Calculated properties

formula; symmetry; method; net moment [μB per atom]
MnFeNiO4; Imma; PBE+U; 0.1